Calculated properties

uncoated wurtzite-phase ZnO (10-10), ordered monolayer of the sulfonic acid C4H10O3S (R-SO3H → RSO3* + H*, R = butyl, H* on a surface anion) / r2SCAN+rVV10 on rev-vdW-DF2 geometries (remark: this kind of calculation missed its lab check) / packing density with the lowest energy per molecule (out of 2.39, 2.98 and 3.98) 2.98 molecules/nm²
bare (111)-oriented gold surface, ordered monolayer of the amine C6H7N (R-NH2 → RNH2*, R = phenyl) / optB88-vdW on rev-vdW-DF2 geometries (remark: this kind of calculation missed its lab check; without the herringbone reconstruction; at one density or more, no molecule is bonded to the surface; at one density or more, not every molecule is bonded to the surface) / packing density with the lowest energy per molecule (out of 3.43, 3.92 and 4.58) 3.92 molecules/nm²